Cu2CaGe2 (space group I4/mmm, no. 139) by r2SCAN+rVV10 -> volumetric mass density 6.10 g/cm^3, formation energy with respect to competing phases -46 meV per atom, cohesive energy 4.14 eV per atom, N(E_F) 0.29 per eV per atom